Computed values

We ran hybrid DFT (HSE06) on V_O with added N near the a-HfO₂/a-In₃GaZn₂O₈ interface (0.0 angstroms inside the HfO₂ (amorphous) from interface 2) (remark: one site in one model; a metastable level; the glass itself may hold the carrier; this method missed its lab check) and found that its (0/-1) charge transition level above the a-In₃GaZn₂O₈ VBM is 1.70 eV.
We ran hybrid DFT (HSE06) on V_O with added N near the a-Al₂O₃/a-In₃GaZn₂O₈ interface (0.4 angstroms inside the Al₂O₃ (amorphous) from interface 2) (remark: one site in one model; a metastable level; includes a wider rearrangement of the stack; this method missed its lab check) and found that its (+4/+3) charge transition level above the a-In₃GaZn₂O₈ VBM is 1.96 eV, its (+3/+2) charge transition level above the a-In₃GaZn₂O₈ VBM is 0.94 eV and its (+1/0) charge transition level above the a-In₃GaZn₂O₈ VBM is 1.82 eV.